GaAs(110) (clean surface), etch step COF2(g) → COF (on 1 As) + F (on 1 Ga) (COF2 breaking its C-F bond), simulation cell of 1.35 nm² by r2SCAN+rVV10 (remark: the saddle covers only a later part of the step) -> F-C distance at the transition state (a bond that the reaction breaks) 1.65 Å, lower bound on the transition state's imaginary frequency 229 cm-1